Simulation summary

Compound	Space group	System	Method	Result
Ti4S4Te3Se	-	sheet, +4.8% biaxial strain in its plane	PET-OMAD-S (machine-learned potential)	energy relative to the unstrained cell 34.49 meV/atom; mean in-plane stress, positive in tension 3.009 N/m
ordered Hf0.5Zr0.5O2	P-4m2, tetragonal	-3% biaxial strain in (001), no Poisson relaxation	DFT-PBEsol	energy relative to the unstrained cell 42.05 meV/atom; mean in-plane stress, positive in tension -21.36 GPa